Calculated properties

BiAsSe3 (R3m) by r2SCAN+rVV10 -> lowest zone-center optical phonon frequency 31 cm-1, highest zone-centre phonon wavenumber with the longitudinal-optical (LO) correction 221 cm-1, average frequency ω_avg of the polar lattice vibrations 33 cm-1
Mg2H2Te (#164) by HSE -> magnetic moment 0.00 Bohr magnetons per atom
In6HgCa (#225) by r2SCAN, for the best-conducting or the mean polarisation -> lowest plasmon energy (best-conducting or mean polarization) 11.25 eV
Zr2N (#141) by r²SCAN -> calculated density 6.62 g/cm3, E_hull (compound itself excluded from the hull) 8 meV atom⁻¹, density of states at the Fermi level 0.40 per eV per atom